Simulation summary

CN2Ti2Zr (space group I4mm), phosphorus substituting for nitrogen (P_N) (next to 2 Ti and 4 Zr), 1-in-10 replacement | r²SCAN | substitution energy: 4.47 eV
MoNbSSe3 (space group P3m1), iron substituting for molybdenum (Fe_Mo) (next to 6 Se), 1-in-6 replacement | rev-vdW-DF2 | substitution energy: 2.11 eV
MgSe2Zn (space group P3m1), phosphorus substituting for selenium (P_Se) (next to 1 Mg and 3 Zn), -0.8% biaxial strain in the (0001) plane, 1/18 doping | MACE-MPA-0 (machine-learned potential) | substitution energy: 1.51 eV
GeSiW (space group I4mm), hafnium substituting for tungsten (Hf_W), 1-in-9 replacement | r²SCAN (remark: doubtful: it includes the strain energy of another functional's geometry) | substitution energy: -0.38 eV
In2STe2 (space group Cm), tin substituting for indium (Sn_In) (next to 1 S and 3 Te), 1-in-12 replacement | LDA (remark: doubtful: it includes the strain energy of another functional's geometry) | substitution energy: 0.99 eV
AuHf2 (space group I4/mmm), zirconium substituting for hafnium (Zr_Hf), -0.75% biaxial strain in the (001) plane, 1/18 doping | r2SCAN+SOC (remark: doubtful: it includes the strain energy of another functional's geometry) | substitution energy: 0.03 eV
O4TiZr (space group I-4m2), yttrium substituting for zirconium (Y_Zr), 1-in-5 replacement | GGA-PBE | substitution energy: 2.28 eV
N3Sc2Y (space group C2/m), gallium substituting for scandium (Ga_Sc), 1-in-10 replacement | PET-MAD-S 1.6 (machine-learned potential) | substitution energy: 4.44 eV
alpha-N4Si3 (space group P31c), carbon substituting for nitrogen (C_N) (site 1 of 4), 1-in-16 replacement | PBE+D3(BJ) (remark: doubtful: it includes the strain energy of another functional's geometry) | substitution energy: 3.63 eV
α-cristobalite O2Si (space group P41212), gallium substituting for silicon (Ga_Si), 1-in-8 replacement | GGA-PBE | substitution energy: 5.65 eV
Bi2GeSb2Te7 (space group P3m1), tin substituting for antimony (Sn_Sb) (site 2 of 2), 1-in-6 replacement | rev-vdW-DF2 | substitution energy: -0.10 eV
Ga2SSe (space group P-6m2), chlorine substituting for sulfur (Cl_S), 1-in-8 replacement | MACE-MPA-0 (machine-learned potential) (remark: doubtful: it includes the strain energy of another functional's geometry) | substitution energy: 0.26 eV